Ca2Sn2SiGeO10 (C2)
functional: LDA
energy of mixing from CaSnSiO5 and CaSnGeO5 in the C2/c structure: 1.962 meV/atom